DFT results

r2SCAN predicts that Mg3Ag4Ga intermetallic [I4/mmm, #139] has a unscreened plasma energy of free electrons of 6.97 eV, a least unscreened plasma energy over polarisations of 5.98 eV, a lowest plasmon of 8.85 eV, a plasmonic quality −ε1/ε2 at 633 nm of 0.38, a sunlight absorbed by an opaque piece of 25 % and a daylight through a 10 nm film of 17 %.
r2SCAN predicts that silver palladium sulfide (AgPd3S4) [P42/m, #84] has a unscreened plasma energy of free electrons of 1.57 eV, a least unscreened plasma energy over polarisations of 1.45 eV, a lowest plasmon of 19.61 eV, a sunlight absorbed by an opaque piece of 59 %, a daylight through a 10 nm film of 32 % and a width of hyperbolic range of 0.00 eV.
r2SCAN predicts that Sr3Ni2Zn9 intermetallic [Immm, #71] has a unscreened plasma energy of free electrons of 4.09 eV, a least unscreened plasma energy over polarisations of 3.43 eV, a lowest plasmon of 11.08 eV, a plasmonic quality −ε1/ε2 at 633 nm of 0.51, a sunlight absorbed by an opaque piece of 32 % and a daylight through a 10 nm film of 31 %.
r2SCAN gives strontium zirconium nickel arsenide (SrZrNi2As2) [P63/mmc, #194] a unscreened plasma energy of free electrons of 3.13 eV, a least unscreened plasma energy over polarisations of 0.91 eV, a lowest plasmon of 15.58 eV, a sunlight absorbed by an opaque piece of 54 %, a daylight through a 10 nm film of 35 % and a width of hyperbolic range of 0.21 eV.
r2SCAN predicts that HfTi2Mo intermetallic [Immm, #71] has a unscreened plasma energy of free electrons of 4.20 eV, a least unscreened plasma energy over polarisations of 3.32 eV, a lowest plasmon of 13.75 eV, a sunlight absorbed by an opaque piece of 41 %, a daylight through a 10 nm film of 19 % and a width of hyperbolic range of 0.00 eV.
r2SCAN predicts that Ti2VRh intermetallic [P4/mmm, #123] has a unscreened plasma energy of free electrons of 3.17 eV, a least unscreened plasma energy over polarisations of 2.98 eV, a lowest plasmon of 9.80 eV, a plasmonic quality −ε1/ε2 at 633 nm of 0.06, a sunlight absorbed by an opaque piece of 41 % and a daylight through a 10 nm film of 23 %.
r2SCAN gives Zr2Fe3Cu intermetallic [P63/mmc, #194] a unscreened plasma energy of free electrons of 2.23 eV, a least unscreened plasma energy over polarisations of 2.13 eV, a lowest plasmon of 16.57 eV, a plasmonic quality −ε1/ε2 at 633 nm of 0.14, a sunlight absorbed by an opaque piece of 37 % and a daylight through a 10 nm film of 17 %.
r2SCAN gives NbRu3Al2 intermetallic [P4/mmm, #123] a unscreened plasma energy of free electrons of 4.88 eV, a least unscreened plasma energy over polarisations of 4.65 eV, a lowest plasmon of 23.37 eV, a sunlight absorbed by an opaque piece of 48 %, a daylight through a 10 nm film of 17 % and a width of hyperbolic range of 0.00 eV.
r2SCAN gives Ca3Ni2Ga9 intermetallic [Immm, #71] a unscreened plasma energy of free electrons of 3.66 eV, a least unscreened plasma energy over polarisations of 3.26 eV, a lowest plasmon of 14.12 eV, a plasmonic quality −ε1/ε2 at 633 nm of 0.15, a sunlight absorbed by an opaque piece of 39 % and a daylight through a 10 nm film of 22 %.
r2SCAN predicts that Ba2 C1 Ru2 Si2 [C2/m, #12] has a unscreened plasma energy of free electrons of 3.27 eV, a least unscreened plasma energy over polarisations of 2.15 eV, a lowest plasmon of 11.63 eV, a sunlight absorbed by an opaque piece of 57 %, a daylight through a 10 nm film of 38 % and a width of hyperbolic range of 0.00 eV.
r2SCAN gives SrLaPt2In4 [Amm2] a unscreened plasma energy of free electrons of 3.64 eV, a least unscreened plasma energy over polarisations of 3.46 eV, a lowest plasmon of 12.01 eV, a sunlight absorbed by an opaque piece of 43 %, a daylight through a 10 nm film of 22 % and a width of hyperbolic range of 0.00 eV.
r2SCAN gives CaLa2Y2 [R-3m] a unscreened plasma energy of free electrons of 2.37 eV, a least unscreened plasma energy over polarisations of 2.10 eV, a lowest plasmon of 10.51 eV, a plasmonic quality −ε1/ε2 at 633 nm of 0.24, a sunlight absorbed by an opaque piece of 41 % and a daylight through a 10 nm film of 25 %.
r2SCAN gives La3Cu4Ga4 intermetallic [Immm, #71] a unscreened plasma energy of free electrons of 3.90 eV, a least unscreened plasma energy over polarisations of 2.96 eV, a lowest plasmon of 12.88 eV, a plasmonic quality −ε1/ε2 at 633 nm of 0.54, a sunlight absorbed by an opaque piece of 37 % and a daylight through a 10 nm film of 37 %.
r2SCAN gives La6Mg5Ag [Cmmm] a unscreened plasma energy of free electrons of 2.76 eV, a least unscreened plasma energy over polarisations of 2.67 eV, a lowest plasmon of 4.88 eV, a width of clear window above plasmon of 0.00 eV, a plasmonic quality −ε1/ε2 at 633 nm of 0.53 and a sunlight absorbed by an opaque piece of 39 %.
r2SCAN predicts that strontium silver silicide (Sr3Ag2Si4) [C2/m, #12] has a unscreened plasma energy of free electrons of 3.07 eV, a least unscreened plasma energy over polarisations of 1.65 eV, a lowest plasmon of 12.55 eV, a sunlight absorbed by an opaque piece of 58 %, a daylight through a 10 nm film of 40 % and a width of hyperbolic range of 0.23 eV.
r2SCAN gives Hf2RuPt5 intermetallic [Pbam, #55] a unscreened plasma energy of free electrons of 3.50 eV, a least unscreened plasma energy over polarisations of 3.36 eV, a lowest plasmon of 13.52 eV, a sunlight absorbed by an opaque piece of 46 %, a daylight through a 10 nm film of 18 % and a width of hyperbolic range of 0.00 eV.
r2SCAN gives MgPd intermetallic [P4/mmm, #123] a unscreened plasma energy of free electrons of 7.56 eV, a least unscreened plasma energy over polarisations of 6.19 eV, a lowest plasmon of 12.29 eV, a plasmonic quality −ε1/ε2 at 633 nm of 1.1, a sunlight absorbed by an opaque piece of 25 % and a daylight through a 10 nm film of 42 %.
r²SCAN+rVV10 gives RhIrBi6 intermetallic [P-1, #2] a unscreened plasma energy of free electrons of 3.11 eV, a least unscreened plasma energy over polarisations of 2.68 eV, a lowest plasmon of 15.38 eV, a plasmonic quality −ε1/ε2 at 633 nm of 0.05, a sunlight absorbed by an opaque piece of 38 % and a daylight through a 10 nm film of 15 %.
r2SCAN predicts that Al1 Co2 Ga1 Mn2 Pd2 [P-4m2, #115] has a unscreened plasma energy of free electrons of 5.69 eV, a lowest plasmon of 15.56 eV, a sunlight absorbed by an opaque piece of 45 %, a daylight through a 10 nm film of 23 %, a width of hyperbolic range of 0.00 eV and a mean interband ε2 from 800 to 2500 nm of 5.9.
r2SCAN gives KYbS2 [R-3m] a unscreened plasma energy of free electrons of 0.71 eV, a lowest plasmon of 12.75 eV, a sunlight absorbed by an opaque piece of 85 %, a daylight through a 10 nm film of 91 % and a mean interband ε2 from 800 to 2500 nm of 2.2.
r2SCAN predicts that ScMo2 intermetallic [Fd-3m, #227] has a unscreened plasma energy of free electrons of 5.70 eV, a lowest plasmon of 10.20 eV, a plasmonic quality −ε1/ε2 at 633 nm of 0.18, a sunlight absorbed by an opaque piece of 32 %, a daylight through a 10 nm film of 13 % and a mean interband ε2 from 800 to 2500 nm of 48.
r2SCAN predicts that BaCa2MgNi intermetallic [P4/mmm, #123] has a unscreened plasma energy of free electrons of 2.99 eV, a least unscreened plasma energy over polarisations of 2.88 eV, a lowest plasmon of 8.81 eV, a plasmonic quality −ε1/ε2 at 633 nm of 0.34, a sunlight absorbed by an opaque piece of 46 % and a daylight through a 10 nm film of 39 %.
r2SCAN gives NdCdTl intermetallic [P63/mmc, #194] a unscreened plasma energy of free electrons of 3.51 eV, a lowest plasmon of 10.55 eV, a sunlight absorbed by an opaque piece of 45 %, a daylight through a 10 nm film of 24 %, a width of hyperbolic range of 0.00 eV and a mean interband ε2 from 800 to 2500 nm of 31.
r2SCAN predicts that Ba2CuAg [Pmc21] has a unscreened plasma energy of free electrons of 2.44 eV, a least unscreened plasma energy over polarisations of 2.22 eV, a lowest plasmon of 5.42 eV, a plasmonic quality −ε1/ε2 at 633 nm of 0.61, a sunlight absorbed by an opaque piece of 42 % and a daylight through a 10 nm film of 43 %.